Calculated properties

* hydroxylated monoclinic HfO2 (-111) with terminal and bridging OH densities of 2.3 and 2.3 nm⁻², after substitution of Cl for OH at 3.1 nm⁻², one impact of a neutral 25 eV Ar atom, incident along the normal, aimed at a point 0.1 Å from the highest Hf atom, on a line that passes 1.87 Å from O at the top and 0.10 Å from Hf 1.0 Å below the top, slab at 0 K, depths below the host's highest atom, negative above it: r2SCAN molecular dynamics (remark: one trajectory, not a mean) distance from the projectile to the nearest atom at 1.2 fs 3.66 Å, distance from the projectile to the nearest atom at 7.1 fs 3.16 Å, distance from the projectile to the nearest atom at 13 fs 2.74 Å, distance from the projectile to the nearest atom at 18.9 fs 2.41 Å, distance from the projectile to the nearest atom at 25 fs 2.06 Å, distance from the projectile to the nearest atom at 32.8 fs 1.58 Å
* the reaction Zr(CH3O)(MeCp)2(CH3)* + H* → Zr(MeCp)2(CH3)* + CH3OH* on Al-terminated D023-ZrAl3(110): r2SCAN+rVV10//rev-vdW-DF2 (remark: the same calculation in rev-vdW-DF2 missed its lab check; the saddle is only one stage's, and another may be higher; the barrier may be too low, as DFT didn't follow the whole path; DFT didn't follow the whole path) E_act vs. separately adsorbed reactants 2.24 eV